DFT results

When the reaction Ru(acac)3 → C15H20O6Ru* + H* (by C-H scission; Ru(acac)3 = tris(acetylacetonato)ruthenium) at a full inhibitor layer of bis(dimethylamino)dimethylsilane (bound by SiMe2(NMe2)2 → SiC6H17N2* + ½ H2; 1.9 per nm²), less one molecule per cell, on bare Ru(0001) (1.57 nm² cell) is calculated with r²SCAN+rVV10, the reacting C···H separation at the transition state is 1.40 Å, the reacting H···Ru separation at the transition state is 1.71 Å and the reacting C···Ru separation at the transition state is 2.25 Å.
We ran r²SCAN+rVV10 on the reaction Ru(tmm)(CO)3 → Ru(tmm)(CO)2* + CO (Ru(tmm)(CO)3 = tricarbonyl(trimethylenemethane)ruthenium) at a full inhibitor layer of butanethiol (bound by BuSH + F* → C4H9S* + HF; 4.2 per nm²), less one molecule per cell, on a-HfO₂ surface covered with fluorine at 6.7 atoms/nm² (1.19 nm² periodic slab model) (remark: one patch of a glass that a learned potential made; the slab has a lower form) and found that its reacting Ru···F separation at the transition state is 2.67 Å and its reacting Ru···C separation at the transition state is 2.84 Å.
When the reaction GaCl3 → GaCl2* + Cl* at a full inhibitor layer of butanethiol (bound by BuSH → C4H9S* + ½ H2; 5.6 per nm²), less one molecule per cell, on bare TiN(100) surface (10 Pa gas pressure, 1.78 nm² cell) is calculated with transition-state theory on r²SCAN+rVV10 (remark: not checked against measurements; from a constrained structure, not a true saddle; other bonds change too; the reference layer relaxed to a lower form; the top may be a constrained point on the way into the layer; with estimated vibrations), the log10 of the site-normalized net reaction rate in s⁻¹ at 150 °C, with competing channels neglected is -2.4, the log10 of the site-normalized net reaction rate in s⁻¹ at 250 °C, with competing channels neglected is -2.0 and the log10 of the site-normalized net reaction rate in s⁻¹ at 350 °C, with competing channels neglected is -1.7.
When Mo(CO)6 adsorbed on a full inhibitor layer of (dimethylamino)dimethyl(octyl)silane (bound by SiMe2(nOct)(NMe2) + H* → SiC10H23* + C2H7N; 2.8 per nm²), less one molecule per cell, on amorphous SiO₂ surface bearing 4.1 OH groups per nm² (1.45 nm² periodic slab model) is calculated with transition-state theory on HSE06-D3(BJ)//r²SCAN+rVV10 (remark: not checked against measurements; a better pose may have been missed; one patch of a glass that a learned potential made; the reference layer relaxed to a lower form; the slab has a lower form; with estimated vibrations), the Arrhenius activation energy for molecular desorption (250 °C) is 0.44 eV, the base-10 logarithm of the rate constant for desorption of the intact molecule in s⁻¹ at 150 °C is 11.2, the base-10 logarithm of the rate constant for desorption of the intact molecule in s⁻¹ at 250 °C is 12.2 and the base-10 logarithm of the rate constant for desorption of the intact molecule in s⁻¹ at 350 °C is 12.9.